Calculated properties

Task: estimate the LDA result for HfNi₂Te₃(001) surface [C2/m, #12] (21.3 Å thick film).
Answer: density of electronic states g(E) within roughly 0.2 eV on either side of the Fermi level 0.885 states/eV per atom

Q: What does r²SCAN give for the (001) surface of Ru2Ni [Cmcm] (8.4 Å film)?
A: The density of electronic states g(E) within roughly 0.2 eV on either side of the Fermi level is 1.021 states/eV per atom.

Task: estimate the PBEsol result for a film, in (101) orientation, of Y₃Rh₂Sn (ca. 10 Å thick, in the ordered crystal's own setting).
Answer: density of electronic states g(E) within roughly 0.2 eV on either side of the Fermi level 0.634 states/eV per atom

Task: estimate the r²SCAN result for Mg₃Zr₂(0001) surface [R-3m, #166] (12.9 Å thick film).
Answer: density of electronic states g(E) within roughly 0.2 eV on either side of the Fermi level 1.469 states/eV per atom

Task: estimate the PBEsol result for Ru₂RhAl₃(10-10) surface [P-3m1, #164] (18.2 Å thick film).
Answer: density of electronic states g(E) within roughly 0.2 eV on either side of the Fermi level 0.633 states/eV per atom

Task: estimate the HSE06 result for the (110) surface of CaYPt2 [Fm-3m] (9.7 Å film) (remark: doubtful).
Answer: density of electronic states g(E) within roughly 0.2 eV on either side of the Fermi level 0.364 states/eV per atom

Q: What does LDA give for Te [Pm-3m, #221]?
A: The density of electronic states g(E) within roughly 0.2 eV on either side of the Fermi level is 0.561 states/eV per atom and the Fermi velocity averaged over the Fermi surface is 15.68 10⁵ m/s.

Q: What does HSE06 give for the (0001) surface of Pd3Te2 [R32] (5.3 Å film)?
A: The density of electronic states g(E) within roughly 0.2 eV on either side of the Fermi level is 0.472 states/eV per atom.